{"formula": "BaBe₄Li₂O₆", "sg": "P4/ncc, tetragonal", "xc": "r2SCAN shifted to the HSE06 gap", "photon energy at which the direct absorption coefficient reaches 1 μm⁻¹ [eV]": 7.12, "calculated absorption onset energy minus bandgap [eV]": 0.22, "photon energy at which the direct absorption coefficient reaches 10 μm⁻¹ [eV]": 8.02, "optical absorption coefficient for vertical transitions at a wavelength of 589 nm [per μm]": 0.00, "photovoltaic efficiency limit of a 0.5 μm film from direct optical transitions [%]": 0.0}
{"formula": "CrMg₁₄NiO₁₆", "sg": "Pmmm, orthorhombic", "xc": "r2SCAN+U", "n(Ni 3d) per atom summed over filled states": 8.3, "VBM-referenced center of mass of the occupied Ni 3d partial DOS [eV]": -5.05, "n(Cr 3d) per atom summed over filled states": 4.5, "VBM-referenced center of mass of the occupied Cr 3d partial DOS [eV]": -3.07, "n(O 2p) per atom summed over filled states": 5.5, "VBM-referenced center of mass of the occupied O 2p partial DOS [eV]": -5.83}
{"formula": "Ga₃Hf", "sg": "I4/mmm, tetragonal", "xc": "r2SCAN", "L*": 83, "redness (a*)": -1, "CIELAB b*": -1, "C*": 1}
{"formula": "Cd₂K₂Se₂Te", "sg": "C2/m, monoclinic", "xc": "r2SCAN+rVV10", "effective mass of electrons [mₑ]": 0.23}
{"formula": "Bi3SbO7", "sg": "P-1", "xc": "r2SCAN", "incompressibility [GPa]": 83}
{"formula": "Ag2WS4", "sg": "P-42m", "xc": "r2SCAN+rVV10", "in-plane (ab) electron effective mass [mₑ]": 1.8, "m_e*[001] [mₑ]": 0.83}
{"formula": "Au₃GaMn", "sg": "Cmcm, orthorhombic", "xc": "r2SCAN", "n(Mn 3d) per atom summed over filled states": 5.5, "centre of gravity of the occupied Mn 3d states with respect to the Fermi energy [eV]": -3.50, "n(Au 5d) per atom summed over filled states": 9.7, "centre of gravity of the occupied Au 5d states with respect to the Fermi energy [eV]": -5.10, "n(Ga 4s) per atom summed over filled states": 1.4, "centre of gravity of the occupied Ga 4s states with respect to the Fermi energy [eV]": -6.98}
{"formula": "AuInZr₆", "sg": "Pm-3, cubic", "xc": "r2SCAN", "elastic shear modulus [GPa]": 58.8, "Young's modulus E [GPa]": 150, "Poisson's ratio": 0.28, "volumetric mass density [g/cc]": 8.28, "bulk modulus (K) [GPa]": 112, "universal anisotropy index A^U": 0.34}
{"formula": "AgCuS₃Zr", "sg": "Cmcm, orthorhombic", "xc": "r2SCAN shifted to the HSE06 gap", "index of refraction along a at a wavelength of 589 nm": 3.65, "refractive index n along [010] at λ = 589 nm": 3.27, "n_c(589 nm)": 3.80}
{"formula": "Ni₃S₄Ta", "sg": "P-43m, cubic", "xc": "r2SCAN", "density of states at the Fermi level with spin-orbit coupling [per eV per atom]": 0.33, "spin-orbit-corrected cohesive energy E_coh [eV per atom]": 4.75}
{"formula": "Ca₂F₈Si", "sg": "C2/m, monoclinic", "xc": "r2SCAN shifted to the HSE06 gap", "photon energy at which the direct absorption coefficient reaches 1 μm⁻¹ [eV]": 9.77, "calculated absorption onset energy minus bandgap [eV]": 0.20, "photon energy at which the direct absorption coefficient reaches 10 μm⁻¹ [eV]": 10.92, "optical absorption coefficient for vertical transitions at a wavelength of 589 nm [per μm]": 0.00, "photovoltaic efficiency limit of a 0.5 μm film from direct optical transitions [%]": 0.0}
{"formula": "Co₂La₈Pd₃", "sg": "C2/m, monoclinic", "xc": "r2SCAN", "shortest La–Co bond length [Å]": 2.59, "shortest La–Pd bond length [Å]": 2.95}
{"formula": "C₂₂H₂₈N₂O₆", "sg": "P-1, triclinic", "xc": "r2SCAN+rVV10", "m*_DOS (electrons) [mₑ]": 9.4, "effective density of states for electrons at T = 300 K [per cm³]": 7.2e+20, "energy separation between the two lowest conduction bands [eV]": 1.48, "hole effective mass [mₑ]": 18, "hole density-of-states effective mass [mₑ]": 9.8, "effective DOS N_v (T = 300 K) [per cm³]": 7.7e+20}
{"formula": "Al₇Nb₆", "sg": "R-3m, rhombohedral", "xc": "r2SCAN", "L*": 79, "redness (a*)": 0.00, "CIELAB b*": 2, "C*": 2}
{"formula": "CN₂OY₄", "sg": "I4/mmm, tetragonal", "xc": "r2SCAN", "formation energy per atom [eV per atom]": -1.96}
{"formula": "Ni2SbO3", "sg": "P-1", "xc": "r2SCAN+U", "magnitude of the Ni spin magnetic moment with spin-orbit coupling [μB]": 1.62}
{"formula": "BaPtZn", "sg": "P-6m2, hexagonal", "xc": "r2SCAN", "formation energy per atom [eV per atom]": -0.73}
{"formula": "ScZr₄", "sg": "Imma, orthorhombic", "xc": "r2SCAN", "mean Sc Bader volume [Å^3]": 13.4, "mean Zr Bader volume [Å^3]": 25.9}
{"formula": "cubic cesium strontium chloride", "sg": "Pm-3m, cubic", "xc": "HSE06", "calculated VBM–CBM gap [eV]": 6.41}
{"formula": "Y7O6F9", "sg": "C2", "xc": "r2SCAN+SOC", "hole-band spin splitting [meV]": 0.00, "spin splitting of the conduction band [meV]": 0.00}
{"formula": "AgBiI₆Li₂", "sg": "R3, rhombohedral", "xc": "r2SCAN+rVV10", "calculated lowest direct energy gap with spin–orbit effects [eV]": 1.69}
{"formula": "CuSb₂Y", "sg": "P4/nmm, tetragonal", "case": "121Sb Mössbauer effect", "xc": "r2SCAN", "mean isomer shift δ with respect to InSb [mm/s]": 0.20}
{"formula": "Ca₂CoLa₂", "sg": "P4/mmm, tetragonal", "xc": "r2SCAN", "⟨ε_2^inter⟩ (800–2500 nm)": 34}
{"formula": "Zr5BiP2", "sg": "I4/mcm", "xc": "r2SCAN", "shortest Zr–P bond length [Å]": 2.65, "shortest Zr–Bi bond length [Å]": 3.04}
{"formula": "CrGaIn₂O₆", "sg": "R3, rhombohedral", "xc": "HSE06", "calculated minimum direct energy gap [eV]": 3.66}
{"formula": "Al₄Pd₂Sc₅", "sg": "Pbam, orthorhombic", "xc": "r2SCAN", "ρλ along the worst axis [×10⁻¹⁶ Ω m²]": 42.0}
{"formula": "Ba₂CoGa₆Rh", "sg": "R-3m, rhombohedral", "xc": "r2SCAN", "formation energy per atom [eV per atom]": -0.50}
{"formula": "CsBiN", "sg": "C2/m", "xc": "r2SCAN+rVV10", "PDOS(E_F) of bismuth 6s orbitals per eV per atom of Bi": 0.005, "PDOS(E_F) of bismuth 6p orbitals per eV per atom of Bi": 0.17, "PDOS(E_F) of nitrogen 2p orbitals per eV per atom of N": 0.67}
{"formula": "Ba₂Nb₁₅O₃₂", "sg": "R-3, rhombohedral", "xc": "r2SCAN", "volume per atom [Å³ per atom]": 12.8}
{"formula": "CuMn₂", "sg": "P-1, triclinic", "xc": "r2SCAN", "plasma frequency ω_p [eV]": 2.83, "rms electron group velocity at E_F [×10⁵ m/s]": 3.37, "ρλ [×10⁻¹⁶ Ω m²]": 24.5, "minimum plasma frequency [eV]": 2.07, "largest principal value of ω_p [eV]": 3.77, "ρ_0λ along the best axis [×10⁻¹⁶ Ω m²]": 15.3}
{"formula": "Ag₂Br₆CuPb", "sg": "P1, triclinic", "xc": "r2SCAN+U+rVV10", "density of states at the Fermi level with spin-orbit coupling [per eV per atom]": 0.33}
{"formula": "F₆FeNb", "sg": "P-1, triclinic", "xc": "r2SCAN+U", "second-order elastic constant C44 [GPa]": 34.2, "second-order elastic constant C55 [GPa]": 24.9, "second-order elastic constant C66 [GPa]": 21.2, "second-order elastic constant C14 [GPa]": 16.5, "second-order elastic constant C15 [GPa]": 1.4, "second-order elastic constant C16 [GPa]": -0.6}